At the HSE06 level, Ag7NiF12 (space group R-3) shows a sizes of the largest moments within atomic spheres (Ni) of 1.76 μB, a sizes of the largest moments within atomic spheres (Ag) of 0.31 μB and a sizes of the largest moments within atomic spheres (F) of 0.14 μB.

At the r²SCAN level, Mg6AuSn (space group P4/mmm) shows a mean Bader basin volume (Mg) of 9.0 Å³, a mean Bader basin volume (Au) of 57.2 Å³ and a mean Bader basin volume (Sn) of 52.4 Å³.

According to r²SCAN, Ag3BiF7 (space group Cm) has a gap slope with pressure of 51.4 meV/GPa, a calculated gap slope with log volume of -2.14 eV, a calculated least direct gap slope with log volume of -2.64 eV, a log moment slope with log volume of 0.23 and a hydrostatic bulk modulus of 41.8 GPa.

At the r2SCAN+U level, FrMn(HSO4)(SO4)·2H2O (space group P1) shows an effective density of valence states at 300 K of 3.9e+20 per cm³, a distance to the next valence band of its spin of 0.09 eV and a distance to the valence top of the other spin of 1.26 eV.

According to r2SCAN+rVV10 shifted to the HSE06 gap, NaSn2SbBr8 (space group P2/m) has a refractive index at long wavelengths of 2.34, an electronic permittivity of 5.50, a refractive index at 589 nm of 2.63, a birefringence at long wavelengths of 0.098, a birefringence at 589 nm of 0.243 and an onset of direct absorption at 1 per μm of 2.56 eV.

According to r²SCAN, Y4Si3S12 (space group R3c) has a volume of 21.1 Å³ per atom.

At the r2SCAN+rVV10 level, Cs2Pb2PaS6 (space group C2/m) shows an electrons per atom (filled shells, Cs 5p) of 6.0, a band centre from the Fermi level (filled shells, Cs 5p) of -8.13 eV, an electrons per atom (filled shells, Pb 6s) of 1.8, a band centre from the Fermi level (filled shells, Pb 6s) of -6.49 eV, an electrons per atom (filled shells, Pb 6p) of 1.6 and an electrons per atom (filled shells, Pa 6d) of 2.8.

According to r²SCAN, TaCo4Zn3 (space group I4/mmm) has a states at Fermi level with spin-orbit coupling of 0.37 per eV per atom and a cohesive energy with spin-orbit coupling of 3.88 eV/atom.

At the r²SCAN level, HfNbAl2 (space group P4/mmm) shows a quadrupole coupling size (Nb) of 38.2 MHz, a highest NQR line (Nb) of 6.36 MHz, a field gradient Vzz (Al) of -2.70 ×10²¹ V/m², a field gradient's asymmetry (Al) of 0.08, a quadrupole coupling size (Al) of 9.57 MHz and a highest NQR line (Al) of 2.87 MHz.

According to r²SCAN, La7Ir4Pd (space group Cm) has a states at the Fermi level per eV per atom of its element (La 5d) of 0.67, a states at the Fermi level per eV per atom of its element (La 4f) of 0.063, a states at the Fermi level per eV per atom of its element (Ir 5d) of 0.14 and a states at the Fermi level per eV per atom of its element (Pd 4d) of 0.050.

At the r²SCAN level, Rb2LiCoH6 (space group P-3m1) shows an elastic constant (C11) of 42.6 GPa, an elastic constant (C12) of 14.4 GPa, an elastic constant (C13) of -1.7 GPa, an elastic constant (C33) of 68.7 GPa, an elastic constant (C44) of 6.4 GPa and an elastic constant (C14) of 1.9 GPa.

According to r²SCAN, LaNi2Ge (space group R-3m) has a field gradient Vzz (La) of -16.5 ×10²¹ V/m², a field gradient's asymmetry (La) of 0.00, a quadrupole coupling size (La) of 82.0 MHz, a highest NQR line (La) of 17.6 MHz, a field gradient Vzz (Ni) of 3.89 ×10²¹ V/m² and a field gradient's asymmetry (Ni) of 0.00.

According to r²SCAN, TiPd12Al3 (space group P4/mmm) has a states at the Fermi level per eV per atom of its element (Ti 3d) of 0.66, a states at the Fermi level per eV per atom of its element (Pd 4d) of 0.63 and a states at the Fermi level per eV per atom of its element (Al 3p) of 0.12.

According to r²SCAN, MgTi4Ni5 (space group P4/mmm) has a mean Bader charge (Mg) of 1.54 e, a mean Bader charge (Ti) of 1.35 e and a mean Bader charge (Ni) of -1.39 e.

According to r2SCAN+U, Cu2ScCrO4 (space group P-3m1) has a magnetisation of 0.37 T.

According to r²SCAN, Au2ZnIn2 (space group Pmmn) has a resistivity times mean free path along worst axis of 17.0 ×10⁻¹⁶ Ω m².

At the r2SCAN+rVV10 level, CaLa3Se4 (space group Pm-3m) shows a reflectance (450 nm) of 8 %, a reflectance (550 nm) of 18 %, a reflectance (633 nm) of 22 % and a reflectance (650 nm) of 24 %.

At the r2SCAN+rVV10 level, C7H8Cl3N (space group P21/c) shows an electron effective mass of 8.30 electron masses.

At the r²SCAN level, ZrGeO4 (space group I41/amd) shows a distance to the next valence band of 0.08 eV.

At the r2SCAN+rVV10 level, Hg3SiSe2F6 (space group P-3m1) shows an electron density of states mass of 0.92 m_e, an effective density of conduction states at 300 K of 2.2e+19 per cm³, a distance to the next conduction band of 1.29 eV, a hole mass of 2.9 m_e, a hole density of states mass of 9.9 m_e and an effective density of valence states at 300 K of 7.8e+20 per cm³.

At the r2SCAN+rVV10 level, C20H11N3 (space group P-1) shows a volume of 9.7 Å³ per atom.

According to r²SCAN, YAl2Ge (space group P4/mmm) has a volume of 19.4 Å³ per atom.

At the r²SCAN level, AcCuGa6 (space group P4/mmm) shows an electrons per atom (filled shells, Ga 4s) of 1.0, a band centre from the Fermi level (filled shells, Ga 4s) of -6.84 eV, an electrons per atom (filled shells, Ga 4p) of 2.1 and a band centre from the Fermi level (filled shells, Ga 4p) of -3.82 eV.

According to HSE06, Rb2MgSnF6 (space group Fm-3m) has a calculated band gap of 5.44 eV.

According to r²SCAN, Y4RuIr2 (space group R-3m) has a formation energy of -0.69 eV per atom.

At the r²SCAN level, AgRuO3 (space group R-3) shows a mean Bader charge (Ag) of 0.80 e, a mean Bader charge (Ru) of 2.06 e and a mean Bader charge (O) of -0.95 e.

At the r2SCAN+rVV10 level, C15H12N4O2 (space group P-1) shows a mean Bader basin volume (C) of 10.1 Å³, a mean Bader basin volume (H) of 5.0 Å³, a mean Bader basin volume (O) of 17.6 Å³ and a mean Bader basin volume (N) of 18.0 Å³.

According to r²SCAN, Mg5Ga (space group Cmmm) has a plasma frequency of 7.39 eV, a rms Fermi velocity of 10.9 ×10⁵ m/s, a resistivity times mean free path of 10.1 ×10⁻¹⁶ Ω m², a lowest plasma frequency of 7.33 eV, a highest plasma frequency of 7.48 eV and a resistivity times mean free path along best axis of 9.99 ×10⁻¹⁶ Ω m².

At the r²SCAN level, Ca5Ag4Ge (space group P4/mmm) shows a calculated band gap of 0.00 eV.

At the r²SCAN level, CaCuP4O12 (space group C2/c) shows a bulk over shear modulus of 2.08, a longitudinal sound speed of 4.59 km/s, a transverse sound speed of 2.48 km/s, a mean sound speed of 2.77 km/s, a Debye temperature of 354 K and a minimum lattice thermal conductivity of 0.98 W/(m K).

At the r²SCAN level, La2Rh3ZnAs4 (space group P-4m2) shows a quadrupole coupling size (Zn) of 2.59 MHz and a highest NQR line (Zn) of 0.778 MHz.

At the r²SCAN level, BaNi3As2 (space group C2/m) shows an elastic constant (C46) of 0.9 GPa.